{"compound": "uncharged aqueous species [Ca(OH)₂(H₂O)₅]", "system": "pentagonal dipyramidal, spin singlet", "method": "B3LYP-D4/C-PCM with 12 explicit outer waters", "mean Ca–O(hydroxo) distance [Å]": 2.383, "average Ca–O distance to the coordinated water molecules [Å]": 2.502, "number of hydrogen bonds donated to outer-sphere water molecules": 9, "number of HOH···solute hydrogen bonds from the outer waters": 6}
{"compound": "Pbca-phase HfO₂:W (W on 12.5% of cation sites) with compensating cation vacancies on 6.25% of cation sites", "system": "relaxed lattice parameters and positions (zero stress), one Hf₂₆W₄O₆₄ SQS, no configurational averaging", "method": "r²SCAN+rVV10", "V/N_cation [Å³]": 32.47}